Computed values

When Cp ligand loss, Al(CH₃CH(CH₂)CH₃)2(C5H5)(ads) → Al(CH₃CH(CH₂)CH₃)2(ads) + C5H5(ads), on the Al-terminated NiAl(100) surface is calculated with harmonic transition-state theory on rev-vdW-DF2 (remark: this method missed its lab check on barriers; a bond is so stretched that an adsorbate may be little more than its pieces; an adsorbate's ring lies on the surface, and has nearly left its metal; the barrier may be far too high, as the path may not begin at the reactant's lowest pose; the path may not begin at the reactant's pose), the log10 of the forward rate constant in s⁻¹ (200 °C) is -0.3, the log10 of the forward rate constant in s⁻¹ (300 °C) is 2.1 and the log10 of the forward rate constant in s⁻¹ (400 °C) is 3.7.
When cyclo[CCHCHCHCH]* -> CHCHCHCCH* on Co/Si-terminated CoSi₂(110) is calculated with harmonic transition-state theory on r²SCAN+rVV10//rev-vdW-DF2 (remark: the same calculation in rev-vdW-DF2 missed its lab check on barriers; the saddle is mainly another motion than the bond's breaking), the log10 of the forward rate constant in s⁻¹ (200 °C) is 2.3, the log10 of the forward rate constant in s⁻¹ (300 °C) is 4.2, the log10 of the forward rate constant in s⁻¹ (400 °C) is 5.5 and the log10 of the backward rate constant in s⁻¹ (300 °C) is -1.4.
We ran harmonic transition-state theory on r²SCAN+rVV10//rev-vdW-DF2 on the reaction N2O* → N2* + O* on Mo(110) precovered with 10.7 O per nm² (1.12 nm² cell) (remark: the same calculation in rev-vdW-DF2 missed its lab check on clean surfaces' barriers; the layer rearranges into a higher form than its reference, and a lower one may exist; an adsorbed state may be short-lived; it may split as it lands; the layer has a lower arrangement that the search missed) and found that its log10 of the forward rate constant in s⁻¹ (200 °C) is 11.6, its log10 of the forward rate constant in s⁻¹ (300 °C) is 11.9 and its log10 of the forward rate constant in s⁻¹ (400 °C) is 12.1.
We ran harmonic transition-state theory on rev-vdW-DF2 on the reaction Ir(C2H4)2(Cp)* → Ir(C2H4)2* + (Cp)* on Ir(111) precovered with 1.2 (Cp) per nm² (1.61 nm² cell) (remark: this method missed its lab check on clean surfaces' barriers; DFT didn't follow the whole path; may be too fast, as any rise to the separated fragments isn't counted) and found that its log10 of the forward rate constant in s⁻¹ (200 °C) is 3.0, its log10 of the forward rate constant in s⁻¹ (300 °C) is 4.5 and its log10 of the forward rate constant in s⁻¹ (400 °C) is 5.6.
When the dissociation step CO(a) → C(a) + O(a) on Rh(211) with a pre-existing adlayer of 5.6 C atoms per nm² (1.07 nm² cell) is calculated with harmonic transition-state theory on r²SCAN+rVV10//rev-vdW-DF2 (remark: the same calculation in rev-vdW-DF2 missed its lab check on clean surfaces' barriers; the surface itself rearranges; the layer has a lower arrangement that the search missed; the layer rearranges into a lower form than its reference; the slab's lower magnetic state isn't used), the log10 of the forward rate constant in s⁻¹ (200 °C) is -16.9, the log10 of the forward rate constant in s⁻¹ (300 °C) is -11.9, the log10 of the forward rate constant in s⁻¹ (400 °C) is -8.4 and the log10 of the backward rate constant in s⁻¹ (300 °C, per site at unit coverages) is -1.2.
We ran harmonic transition-state theory on r²SCAN+rVV10//rev-vdW-DF2 on the elementary step CHCN* → CHC* + N* on the Al/Cu-terminated θ-CuAl₂(101) surface (remark: the same calculation in rev-vdW-DF2 missed its lab check on barriers; the surface itself rearranges) and found that its log10 of the forward rate constant in s⁻¹ (200 °C) is -0.5, its log10 of the forward rate constant in s⁻¹ (300 °C) is 1.8, its log10 of the forward rate constant in s⁻¹ (400 °C) is 3.5 and its log10 of the backward rate constant in s⁻¹ (300 °C, per site at unit coverages) is 1.6.
When *AlH₂ + *NiCl₂ → *AlH₂Cl + *NiCl on Al-terminated Ni₂Al₃(101̄1) is calculated with harmonic transition-state theory on RPBE//rev-vdW-DF2, the log10 of the forward rate constant in s⁻¹ (200 °C, per site at unit coverages) is 4.1, the log10 of the forward rate constant in s⁻¹ (300 °C, per site at unit coverages) is 5.6, the log10 of the forward rate constant in s⁻¹ (400 °C, per site at unit coverages) is 6.7 and the log10 of the backward rate constant in s⁻¹ (300 °C, per site at unit coverages) is 4.0.
When the splitting of surface-bound SiFI₂ into surface-bound SiI₂ and one fluorine adatom on the molybdenum/silicon-terminated (110) face of tetragonal MoSi₂ is calculated with harmonic transition-state theory on optB88-vdW//rev-vdW-DF2 (remark: the same calculation in rev-vdW-DF2 missed its lab check on barriers), the log10 of the forward rate constant in s⁻¹ (200 °C) is -2.0, the log10 of the forward rate constant in s⁻¹ (300 °C) is 0.6, the log10 of the forward rate constant in s⁻¹ (400 °C) is 2.4 and the log10 of the backward rate constant in s⁻¹ (300 °C, per site at unit coverages) is 6.2.
We ran harmonic transition-state theory on rev-vdW-DF2 on the elementary step SiH₃Cl* → SiH₂Cl* + H* on NiSi(111) (Ni/Si termination, Cl precoverage 6.9 nm⁻²) (1.16 nm² cell) (remark: this method missed its lab check on clean surfaces' barriers) and found that its log10 of the forward rate constant in s⁻¹ (200 °C) is 5.6, its log10 of the forward rate constant in s⁻¹ (300 °C) is 6.6 and its log10 of the forward rate constant in s⁻¹ (400 °C) is 7.3.
When the surface step Al(CH₃O)(CH₃)* → Al(CH₃)* + CH₃O* on Al-terminated ZrAl₃(110) with the D0₂₃ structure is calculated with harmonic transition-state theory on optB88-vdW//rev-vdW-DF2 (remark: the same calculation in rev-vdW-DF2 missed its lab check on barriers), the log10 of the forward rate constant in s⁻¹ (200 °C) is 5.7, the log10 of the forward rate constant in s⁻¹ (300 °C) is 6.8, the log10 of the forward rate constant in s⁻¹ (400 °C) is 7.6 and the log10 of the backward rate constant in s⁻¹ (300 °C, per site at unit coverages) is 8.4.
When the reaction AlH(CH3)2F* → Al(CH3)2F* + H* on Al/Ru-terminated RuAl(110) is calculated with harmonic transition-state theory on RPBE//rev-vdW-DF2 (remark: the saddle has no imaginary mode on a rigid slab; the saddle is mainly another motion than the bond's breaking), the log10 of the forward rate constant in s⁻¹ (200 °C) is 12.4, the log10 of the forward rate constant in s⁻¹ (300 °C) is 12.4, the log10 of the forward rate constant in s⁻¹ (400 °C) is 12.4 and the log10 of the backward rate constant in s⁻¹ (300 °C, per site at unit coverages) is 6.7.
When the reaction Hf(CH3O)(MeCp)2(CH3)(NH)* + H* → Hf(CH3O)(MeCp)2(NH)* + CH4* on Hf/N-terminated HfN(100) is calculated with harmonic transition-state theory on r²SCAN+rVV10//rev-vdW-DF2 (remark: the same calculation in rev-vdW-DF2 missed its lab check on barriers; a much lower path may exist), the log10 of the forward rate constant in s⁻¹ (200 °C, per site at unit coverages) is -12.9, the log10 of the forward rate constant in s⁻¹ (300 °C, per site at unit coverages) is -8.3, the log10 of the forward rate constant in s⁻¹ (400 °C, per site at unit coverages) is -5.0 and the log10 of the backward rate constant in s⁻¹ (300 °C, per site at unit coverages) is -14.4.
When the reaction Al(Me-amd)(C2H5)* → Al(Me-amd)* + C2H5* on Al/Cu-terminated η2-CuAl(001) (axes b < c < a) (Me-amd: N,N'-dimethylacetamidinate) is calculated with harmonic transition-state theory on r²SCAN+rVV10//rev-vdW-DF2 (remark: the same calculation in rev-vdW-DF2 missed its lab check on barriers; a much lower path may exist), the log10 of the forward rate constant in s⁻¹ (200 °C) is -2.2, the log10 of the forward rate constant in s⁻¹ (300 °C) is 1.0, the log10 of the forward rate constant in s⁻¹ (400 °C) is 3.3 and the log10 of the backward rate constant in s⁻¹ (300 °C, per site at unit coverages) is 8.1.
We ran harmonic transition-state theory on RPBE//rev-vdW-DF2 on the reaction TiF4* → TiF3* + F* on Al-terminated γ-TiAl(110) precovered with 8.8 H per nm² (1.37 nm² cell) (remark: may be too fast, as any rise to the separated fragments isn't counted) and found that its log10 of the forward rate constant in s⁻¹ (200 °C) is 1.9, its log10 of the forward rate constant in s⁻¹ (300 °C) is 3.9, its log10 of the forward rate constant in s⁻¹ (400 °C) is 5.3 and its log10 of the reaction probability per collision from the gas (300 °C, if the layer doesn't block it) is 0.0.
We ran harmonic transition-state theory on rev-vdW-DF2 on the reaction Ru(dmbd)(CO)3* → Ru(CH3C(CH)C(CH2)CH3)(CO)3* + H* on Ru(10-15) precovered with 11.8 H per nm² (1.69 nm² cell, dmbd: 2,3-dimethylbutadiene) (remark: this method missed its lab check on clean surfaces' barriers; an adsorbed state may be short-lived; it may split as it lands; may be too fast, as any rise to the separated fragments isn't counted) and found that its log10 of the forward rate constant in s⁻¹ (200 °C) is 4.7, its log10 of the forward rate constant in s⁻¹ (300 °C) is 6.0 and its log10 of the forward rate constant in s⁻¹ (400 °C) is 6.9.
We ran harmonic transition-state theory on r²SCAN+rVV10//rev-vdW-DF2 on the reaction TiCpCl3* → TiCpCl2* + Cl* on Al-terminated Al3Ti(110) precovered with 2.9 CH3CH(CH2)CH3 per nm² (1.4 nm² cell) (remark: the same calculation in rev-vdW-DF2 missed its lab check on clean surfaces' barriers; the program warned about an electronic state; the layer rearranges into a higher form than its reference, and a lower one may exist; the search may have missed a lower arrangement of the layer; may be too fast, as any rise to the separated fragments isn't counted) and found that its log10 of the forward rate constant in s⁻¹ (200 °C) is 8.7, its log10 of the forward rate constant in s⁻¹ (300 °C) is 9.1 and its log10 of the forward rate constant in s⁻¹ (400 °C) is 9.4.